Simulation summary

## rhombohedral TiBaO3
DFT-r2SCAN results
calculated density: 5.94 g/cm3
energy relative to competing phases: -41 meV atom⁻¹
cohesive energy E_c: 6.46 eV atom⁻¹
experimental value: TiBaO3 (P4mm): density 6.08 g/cm³

## Co2Al3 in I4/mmm
r²SCAN+rVV10 results
bulk modulus B: 164 GPa

## Bi4RbSe7 in No. 12
DFT-r2SCAN results
theoretical energy band gap: 1.18 eV

## Au7Pd in No. 225
r²SCAN+rVV10 results
formation energy: -0.05 eV atom⁻¹